DFT results

1. MgCdCl4 (space group P2/c): PBE0@PBE theoretical smallest valence-to-conduction band gap at the same k-point 6.113 eV